Computed values

the aqueous equilibrium [WOF4(OH)]⁻ ⇌ [WO2F4]²⁻ + H⁺ | r2SCAN-D4/SMD//B3LYP-D4 with 12 explicit outer waters (remark: the same calculation in ωB97M-V/SMD missed its lab check; the method's mean absolute error on like measurements is 2.6 log units) | pKa at 25 °C: -2.7
junction of face-centered cubic copper (111) with RuSi(110) in the CsCl structure, listed from the bottom up, matched at 20:9 surface cells, strained by up to 1.1%, each crystal's close-packed rows turned from the last one's by 14° | RPBE (remark: the same calculation in r2SCAN missed its lab check; an idealized interface) | work of adhesion (between the lower Cu and the upper RuSi): 1.94 J/m²
amorphous In-Ga-Zn oxide (In:Ga:Zn = 2:1:1), O atom (bonded to 3 In and 1 Ga; 3.28 Å from the defect) at an O vacancy (charge 0; the missing O was bonded to 3 In; nearest metals In at 1.7 Å, In at 1.9 Å, In at 2.3 Å, In at 3.1 Å and Ga at 3.3 Å) | r2SCAN (remark: not checked against measurements; a learned potential made the glass; with the core hole its sign may differ) | initial-state O 1s binding-energy shift (relative to its element's mean in the defect-free film): 0.56 eV | initial-state O 1s binding-energy shift (relative to the same atom without the defect): -0.04 eV
BaGaGe (space group P63/mmc), r2SCAN structure | PBEsol + Boltzmann transport with a constant mean free path (remark: not checked against measurements) | transverse orbital magnetoresistance Δρ/ρ (averaged over three axes, with field times mean free path at 100 T nm): 0.91 % | transverse orbital magnetoresistance Δρ/ρ (averaged over three axes, with field times mean free path at 1000 T nm): 42 % | longitudinal orbital magnetoresistance Δρ/ρ (averaged over three axes, with field times mean free path at 100 T nm): 0.17 % | longitudinal orbital magnetoresistance Δρ/ρ (averaged over three axes, with field times mean free path at 1000 T nm): 7.2 %
wurtzite GaN doped with 16.7% Y on the cation sites, (0001) film at 0% biaxial strain, one quasi-random Ga40Y8N48 cell | PBEsol (remark: not checked against measurements) | longitudinal sound speed along c at open circuit: 6.93 km/s
Si-doped polar orthorhombic ZrO2 (Pca2₁) with Si on 3.12% of cation sites, stress-free, one quasi-random Zr31SiO64 cell, single domain, axis 1 the long one and 3 along the polarization as counted from fluorite | r2SCAN+rVV10 | clamped-ion piezoelectric constant e33: 0.63 C/m² | internal-strain part of the piezoelectric constant e33: -2.46 C/m² | clamped-ion elastic constant C33: 432 GPa
one Li atom on free-standing monolayer h-BN with a four-atom hole (one B and its three neighbours) | r2SCAN+rVV10 (remark: not checked against measurements; the atom falls into the opening, which then holds it; leaving the opening costs more) | barrier to pass through the sheet from where it lands: 0.00 eV
amorphous In-Ga oxide (In:Ga = 1:2), In atom (neighbours O at 2.08, 2.09, 2.21, 2.27, 2.27 and 2.41 Å; nearest metal Ga at 3.09 Å; 4.67 Å from the defect) at an O vacancy (charge +1; the missing O was bonded to 1 In and 2 Ga; nearest metals In at 2.1 Å, Ga at 2.3 Å, Ga at 2.4 Å, In at 3.1 Å and Ga at 3.5 Å) | HSE06 on r2SCAN geometries (remark: not checked against measurements; a learned potential made the glass; this method's Ga and In couplings were 30 to 70% too small in two measured radicals; the isotropic part lacks core polarization; this form is never the stable one in HSE06) | isotropic ¹¹⁵In hyperfine coupling: 78.8 MHz | principal ¹¹⁵In hyperfine value (smallest in size): 77.4 MHz | principal ¹¹⁵In hyperfine value (middle in size): 77.9 MHz | principal ¹¹⁵In hyperfine value (largest in size): 81.1 MHz
H2S adsorbed on hydroxylated monoclinic HfO2(-111) with 2.3 × 10¹⁴ terminal and 2.3 × 10¹⁴ bridging OH per cm², coverage 0.76 per nm², intact | r2SCAN+rVV10 | deformation energy of the surface: 0.19 eV | deformation energy of the adsorbate: 0.05 eV | interaction energy of the deformed adsorbate and surface: -1.19 eV | nonlocal dispersion term of the adsorption energy: -0.20 eV | zero-point energy change on adsorption: 0.08 eV | highest harmonic wavenumber of the adsorbate: 2644 cm-1
the fcc Ir(111) / B20 CoSi(001) junction, listed from the bottom up, matched at 15:5 surface cells, strained by up to 1%, each crystal's close-packed rows turned from the last one's by 3° | r2SCAN + Landauer transport (remark: this method missed its lab check on sharp joins of pure metals; an idealized interface; sensitive to the cell, as the crystal has few channels) | specific resistance: 22.4 fΩ m² | mean electron reflection probability (incident from the lower Ir): 98.3 % | mean electron reflection probability (incident from the upper CoSi): 49.3 % | Landauer conductance per area: 0.03299 ×10¹⁵ S/m²
SiOCH, modeled as methylated amorphous SiO2 with 2.8 Si-CH3 and 1.4 OH per nm², reaction O-H* + Ru(EtCp)2 → O-Ru(EtCp)* + EtCpH (Ru(EtCp)2 = bis(ethylcyclopentadienyl)ruthenium) at a full inhibitor layer of pivalic acid (bound by tBuCOOH + OH* → C5H9O2* + H2O; 0.7 per nm²), 1.45 nm² cell, gas at 10 Pa | transition-state theory on rev-vdW-DF2//r2SCAN+rVV10 (remark: not checked against measurements; one patch of a glass that a learned potential made; the slab may have a lower form; with estimated vibrations) | Arrhenius activation energy of the reaction from the adsorbed state (250 °C): 2.35 eV | log10 of the rate constant of the reaction from the adsorbed state in s⁻¹ (250 °C): -9.5 | log10 of the reverse rate constant in s⁻¹ (250 °C): 7.3 | Arrhenius activation energy of desorption of the gaseous product (250 °C): 1.26 eV | log10 of the rate constant of desorption of the gaseous product in s⁻¹ (250 °C): 7.1 | log10 of the reaction probability per collision (250 °C): -22.6
Pd2Si (space group P-62m), H migration by the interstitial mechanism, no tunneling, in the fastest direction, within the (001) plane, under 1 bar of H2, as if the solution stayed dilute and no compound formed | r2SCAN + harmonic transition-state theory (remark: not checked against measurements) | log10 of the permeability in atoms/(m s) (100 °C): 7.3 | log10 of the permeability in atoms/(m s) (400 °C): 12.5 | log10 of the permeability in atoms/(m s) (800 °C): 15.0
amorphous phase of In-Ga-Zn-O with 5:1:3 cation stoichiometry, O atom (bonded to 1 In and 3 Zn; 3.67 Å from the defect) at an O vacancy (charge 0; the missing O was bonded to 2 In, 1 Ga and 1 Zn; nearest metals Ga at 1.8 Å, In at 2.1 Å, In at 2.1 Å, Zn at 2.5 Å and Ga at 3.5 Å) | HSE06 on r2SCAN geometries (remark: such values missed their lab check; a learned potential made the glass) | quadrupole coupling C_Q of ¹⁷O: 3.26 MHz
a (110) superlattice of rock-salt MgO and CaO, 3 and 1 cation planes in turn, stress-free, space group Pmmm | r2SCAN+rVV10 (remark: not checked against measurements) | effective coordination number of Ca: 6 | largest displacement of Ca from its ideal site: 0.00 Å | largest displacement of O from its ideal site: 0.15 Å
amorphous Al2O3 with 7.2 OH/nm², reaction O-H* + MoO2Cl2 → O-MoO2Cl* + HCl at a full inhibitor layer of butyl(dimethylamino)dimethylsilane (bound by SiMe2(nBu)(NMe2) + H* → SiC6H15* + C2H7N; 2.7 per nm²), less one molecule per cell,, 1.11 nm² cell, gas at 10 Pa | transition-state theory on rev-vdW-DF2//r2SCAN+rVV10 (remark: not checked against measurements; one patch of a glass that a learned potential made; the reference layer relaxed to a lower form; the slab has a lower form; with estimated vibrations) | log10 of the net rate per site in s⁻¹, ignoring competing reactions (250 °C): -2.0 | log10 of the net rate per site in s⁻¹, ignoring competing reactions (400 °C): -1.8 | log10 of the net rate per site in s⁻¹, ignoring competing reactions (550 °C): -1.7
aqueous conversion of [NbO(C5H7O2)(OH)2(H2O)] (distorted octahedral, singlet, ligand bound by 2 carbonyl O) to [NbO(C5H7O2)(OH)2] (square pyramidal, singlet, ligand bound by 2 carbonyl O), balanced by liquid water; ligand, in any protonation state: acetylacetonate | LC-ωPBE-D3(BJ)/SMD//B3LYP-D4 with no outer waters (remark: not checked against measurements) | standard Gibbs energy change at 25 °C: 8.1 kJ/mol